Within MACE-MPA-0 (machine-learned potential), Rb3TlLa2In2O8 (C2/m) (remark: doubtful: the cell and its end members may not have kept one structure) is found to have a formation energy referenced to the P2/m phases of Rb2LaInO4 and Tl2LaInO4 of 6.611 meV per atom.